Computed values

Formula & Space group & System & lab value & Method & Remark & Result \\
\hline
tetragonal NiRuMo$_{2}$ (100) & I4/mmm, #139 & 3.8 Å slab & - & DFT (PBEsol) & - & work function Φ 4.4 eV \\
Sc2Co2Zn & Immm & (100) surface, 11.8 Å film & - & vdW-DF2 & doubtful: it includes the strain energy of another functional's geometry & specific surface energy 1.6 J m-2 \\
Ti4RuFe3 & P4/mmm & (110) surface, 10.4 Å film & - & DFT (PBEsol) & - & specific surface energy 2.8 J m-2 \\
stannite-type InMn$_{2}$CuSe$_{4}$ & - & Cr atom occupying a Mn lattice site (Cr$_\text{Mn}$), 1 in every 8 substituted & - & HISS & - & calculated ε(lowest unoccupied) − ε(highest occupied) 2.324 eV; cell spin magnetic moment 1 μB; highest spin magnetic moment among all atomic sites 4.579 μB \\
tetragonal InNbTi$_{2}$ & P4/mmm, #123 & - & - & DFT (PBEsol) & - & formation energy from the elements -0.2 eV atom⁻¹ \\
rhombohedral Co$_{2}$Sb$_{3}$ & R$\bar{3}$c, #167 & neutral interstitial Sb (Sb$_\text{i}$), cobalt-rich, 30 atoms/cell & - & PET-OMat-S (machine-learned potential) & - & formation enthalpy 2.6 eV \\
Ta3Nb5N8 & P-6m2 & - & - & BEEF-vdW & - & DOS near E$_{F}$ (about ±0.4 eV) 0.202 states/eV per atom \\
monoclinic Al$_{3}$In$_{4}$Sb$_{7}$ & Cm, #8 & - & - & DFT (r2SCAN) & - & a-axis length 19.69 Å; lattice parameter b 4.518 Å; cell length c 11.05 Å \\
orthorhombic Ti$_{2}$Zr$_{3}$C$_{4}$N & Imm2, #44 & - & - & PET-OMat-S (machine-learned potential) & - & volume per atom 12 A^3/atom \\
tetragonal Al$_{2}$Cu$_{2}$Ag & P4/mbm, #127 & - & - & PET-MAD-S 1.6 (machine-learned potential) & - & shear modulus (VRH average) 38.57 GPa; polycrystalline Young's modulus (Hill) 103.2 GPa; stiffness matrix element C11 129.9 GPa; stiffness matrix element C12 91.93 GPa; stiffness matrix element C13 91.56 GPa; stiffness matrix element C33 150.2 GPa \\
monoclinic SnCd$_{2}$Br$_{6}$ & C2/m, #12 & In atom occupying a Cd lattice site (In$_\text{Cd}$), 1 in every 8 substituted & - & r2SCAN+D3(BJ) & - & cell spin magnetic moment 1 μB; highest spin magnetic moment among all atomic sites 0.390 μB \\
Hf2MoPtSi2 & Pmc21 & Ge substituting for Si (site 1 of 2), 1 in 8 & - & r2SCAN+SOC & doubtful: it includes the strain energy of another functional's geometry & ΔE$_{sub}$ 0.5 eV \\
Mg5Y & R32 & - & - & DFT (PBEsol) & - & a-axis length 5.564 Å; cell length c 16.42 Å; density ρ 2.381 g/cm^3; average nearest-neighbor distance 3.205 Å; shortest interatomic distance 3.197 Å \\
orthorhombic NbHf$_{2}$TiO$_{8}$ (100) & Cmmm, #65 & 10.1 Å slab & - & MACE-MPA-0 (machine-learned potential) & - & specific surface energy 0.8 J m-2 \\
trigonal Cs$_{2}$Br$_{2}$Cl$_{3}$F & P3m1, #156 & - & - & DD-PBE0 & - & calculated band gap 6.4 eV \\
CaPtAuAl2 & Fmm2 & - & - & HSE12s+SOC & - & calculated band gap 0.0 eV \\
zinc-blende ZnSe & - & Pb atom occupying a Zn lattice site (Pb$_\text{Zn}$), Pb doping level: 12.5% & undoped ZnSe (F-43m): band gap 2.7 eV (bulk) & DSH & - & calculated widest DOS gap near the Fermi level E$_{F}$ 0.742 eV; calculated ε(lowest unoccupied) − ε(highest occupied) 0.742 eV \\
orthorhombic SnSi$_{2}$O$_{6}$ & C222, #21 & - & - & hybrid DFT (HSE06) & - & density ρ 3.094 g/cm^3; average nearest-neighbor distance 1.643 Å; a-axis length 5.177 Å; lattice parameter b 9.572 Å; cell length c 5.868 Å; mean bond length at the Si site for 4-fold coordination 1.609 Å \\
Zn6Sb3AsO12 & Pc & - & - & DFT (PBEsol) & doubtful & harmonic mean of the directional hole effective masses 4.797 m_e \\
rhombohedral CsClF$_{6}$ (11$\bar{2}$0) & R$\bar{3}$, #148 & 11.8 Å slab & - & DFT (r2SCAN) & - & ionization potential 8.1 eV \\
Mg2In6Ga & Immm & - & - & DFT (LDA) & doubtful: it includes the strain energy of another functional's geometry & mixing enthalpy with respect to I4/mmm Mg$_{8}$Ga and I4/mmm In$_{8}$Ga -51.90 meV per atom \\
tetragonal PtV$_{2}$ & I4/mmm, #139 & - & - & DFT (PBEsol) & - & DOS near E$_{F}$ (about ±0.2 eV) 1.179 states/eV per atom; Fermi-surface average of v$_{F}$ 2.872 10⁵ m/s \\
monoclinic PdCaF$_{5}$ & C2/c, #15 & O atom occupying a F lattice site (O$_\text{F}$) (site 1 of 3), O doping level: 10% & - & HISS & doubtful & calculated widest DOS gap near the Fermi level E$_{F}$ 3.035 eV \\
monoclinic LaSbO$_{4}$ & C2/c, #15 & - & - & HLE16 & doubtful & harmonic mean of the directional hole effective masses 3.183 m_e \\
6H-ZnS & P6$_{3}$mc, #186 & Si atom occupying a S lattice site (Si$_\text{S}$) (site 1 of 3), 1 in every 24 substituted & - & DFT (r2SCAN) & - & a-axis length 3.801 Å; cell length c 18.88 Å; average distance from the impurity site to the 4 nearest atoms 2.408 Å; relative change in mean atomic volume 0.578 % \\
tetragonal Ti$_{8}$CN$_{3}$ & P$\bar{4}$m2, #115 & neutral Ti vacancy (V$_\text{Ti}$) (site 3 of 4), 24-atom simulation cell, with respect to the elemental phases & - & mBEEF & doubtful: it includes the strain energy of another functional's geometry & formation enthalpy 4.5 eV \\
MgNi2Ga & - & (110) film, about 8 Å thick & - & DFT (r2SCAN) & - & work function Φ 4.3 eV \\
tetragonal AuKTe$_{2}$ (100) & P4/mbm, #127 & 4.0 Å slab & - & DFT (PBEsol) & - & electron affinity (EA) 4.0 eV \\
rhombohedral WSi$_{4}$C$_{5}$ & R3m, #160 & Ga atom occupying a Si lattice site (Ga$_\text{Si}$) (site 4 of 4), 1 in every 16 substituted & - & GFN1-xTB (tight binding) & doubtful: the cells may differ in a second way, such as a distortion that only some of them made, so their differences needn't come from the stated change & DOS near E$_{F}$ (about ±0.4 eV) 0.180 states/eV per atom \\
trigonal PdCs$_{2}$TeO$_{6}$ & P$\bar{3}$m1, #164 & - & - & hybrid DFT (HSE06) & - & formation energy from the elements -1.1 eV atom⁻¹ \\
tetragonal CuYSi & P4/nmm, #129 & Ga atom occupying a Si lattice site (Ga$_\text{Si}$), 1 in every 8 substituted & - & r2SCAN+rVV10+SOC & - & DOS near E$_{F}$ (about ±0.4 eV) 0.381 states/eV per atom \\
413 MAX phase AlTi$_{4}$N$_{3}$ & - & Cd atom occupying a Ti lattice site (Cd$_\text{Ti}$) (3-fold site), Cd doping level: 12.5% & - & DFT (r2SCAN) & - & a-axis length 2.991 Å; cell length c 24.35 Å; average distance from the impurity site to the 3 nearest atoms 2.798 Å; relative change in mean atomic volume 4.768 % \\